When the magnesium zirconium nitride Mg<sub>4</sub>ZrN<sub>4</sub> [P-1, triclinic] is calculated with diffusion Monte Carlo on cohesion (with LDA's fixed nodes, against r2SCAN), the DMC correction to E<sub>coh</sub> is -0.11 eV per atom. We ran diffusion Monte Carlo on cohesion (with LDA's fixed nodes, against r2SCAN) on wurtzite-derived BeSiN<sub>2</sub> and found that its DMC correction to E<sub>coh</sub> is -0.01 eV per atom.